Simulation summary

| Compound | Symmetry | Method | Volume per atom [Å³ per atom] |
|---|---|---|---|
| ZnSn$_3$N$_2$ | P6$_3$/mmc | PET-MAD-S 1.6 (machine-learned potential) | 16.5 |